Compound; Space group; Case; Functional; Electronic DOS in a window of about ±0.2 eV centered on the Fermi energy [states/eV per atom]
cubic TiV₂Mo (110) surface; Fm3̄m; 8.6 Å film; DFT (LDA); 1.677